Simulation summary

compound  system  theory  remark  d_min(Ti-Ru) [Å]  d_min(Ti-Al) [Å]  Bader-analysis charge state of the titanium solute (negative = electrons gained) [e]  expansion normal to the boundary relative to the clean boundary [Å]
titanium occupying ruthenium sites at a Σ7 (321)/[-111] symmetrical tilt boundary in RuAl with the CsCl structure  solute coverage of 3.0 nm⁻²  r2SCAN  the solute changed the boundary's structure  2.36  2.63  1.23  0.11